Computed values

Ga<sub>3</sub>Rh<sub>4</sub>Sc (No. 166) | HSE06 | formation enthalpy -1.10 eV per atom
ZnCu<sub>2</sub>O<sub>4</sub> (No. 227) | LDA (remark: doubtful) | energy relative to the I41/a phase 50.71 meV atom⁻¹